## TiMo (space group Cmmm), +1% biaxial strain in the (001) plane
SCAN results
average DOS within approximately ±0.2 eV of the Fermi level: 1.101 states/eV per atom
average Fermi velocity: 4.615 10⁵ m/s

## IrCoNi2Al4 (space group Pmmm, orthorhombic)
PBEsol results
average DOS within approximately ±0.2 eV of the Fermi level: 0.448 states/eV per atom

## CuI2 (space group P4/mmm)
PBE+D3(BJ) results
remark: doubtful
average DOS within approximately ±0.2 eV of the Fermi level: 0.570 states/eV per atom

## Ni4N (space group P-43m, cubic)
PBE results
average DOS within approximately ±0.2 eV of the Fermi level: 0.891 states/eV per atom

## TiMo5 (space group P4/mmm, tetragonal)
PBE results
remark: doubtful: the k-mesh, or the interpolation on it, may be too coarse
average DOS within approximately ±0.2 eV of the Fermi level: 0.552 states/eV per atom

## Hf2TiVN4 (space group Cmmm), +2% biaxial strain in the (001) plane, other dimensions held
LDA results
average DOS within approximately ±0.2 eV of the Fermi level: 0.452 states/eV per atom
near-EF spin polarization: -6.22 %
max. atomic spin moment ms: 1.036 μ_B

## DyAl (space group Pm-3m)
PBEsol+U results
average DOS within approximately ±0.2 eV of the Fermi level: 1.974 states/eV per atom
average Fermi velocity: 1.684 10⁵ m/s
near-EF spin polarization: -75.28 %
max. atomic spin moment ms: 4.342 μ_B

## RuTaO4 (space group Cmmm), at 5 GPa
r2SCAN results
average DOS within approximately ±0.2 eV of the Fermi level: 0.459 states/eV per atom
near-EF spin polarization: -82.77 %
max. atomic spin moment ms: 0.815 μ_B

## NbMoSe2S2 (space group P3m1, trigonal)
GFN1-xTB (tight binding) results
average DOS within approximately ±0.2 eV of the Fermi level: 0.780 states/eV per atom

## MoN (space group P63/mmc), -0.8% biaxial strain in the (0001) plane
PBEsol results
average DOS within approximately ±0.2 eV of the Fermi level: 0.378 states/eV per atom
energy difference ΔE with respect to the unstrained lattice: 2.985 meV per atom
average in-plane stress (tensile positive): -6.188 GPa

## AuCdSb (space group F-43m, cubic), +1.2% uniaxial strain along [001]
PBE results
average DOS within approximately ±0.2 eV of the Fermi level: 0.305 states/eV per atom
average Fermi velocity: 8.844 10⁵ m/s
energy difference ΔE with respect to the unstrained lattice: 0.294 meV per atom
applied uniaxial stress (σ > 0 for tension): 0.372 GPa

## VMoAs2 (space group P3m1)
PBEsol results
average DOS within approximately ±0.2 eV of the Fermi level: 0.649 states/eV per atom

## In2Al5 (space group I4/mmm, tetragonal)
r2SCAN+rVV10 results
average DOS within approximately ±0.2 eV of the Fermi level: 0.365 states/eV per atom

## Cs3NbAl2Si3 (space group P-62m, hexagonal)
PBEsol results
average DOS within approximately ±0.2 eV of the Fermi level: 0.922 states/eV per atom

## rutile-type TaO2
PBE results
average DOS within approximately ±0.2 eV of the Fermi level: 0.408 states/eV per atom

## Cr4GaAlC2 (space group P-6m2, hexagonal), +1% biaxial strain in the (0001) plane, other dimensions held
rSCAN results
average DOS within approximately ±0.2 eV of the Fermi level: 0.790 states/eV per atom